Formula  System  Functional  Remark  ΔEB(C 1s) relative to C bound to H and 2 C in gaseous H(hfac) [eV]
a-SiO2 (4.1 Si-CH3/nm²)  C atom (in C5H2F6O2; bonded to H and 2 C) of reacted hexafluoroacetylacetone (enol) (turned into C6H5F6O2 (with CH3 from the slab, on Si)), adsorbate coverage of 0.69 per nm²  HSE06 ΔSCF on r2SCAN+rVV10 geometries  not checked against measurements; one small patch, and a learned potential made the glass; other products may be lower  -1.85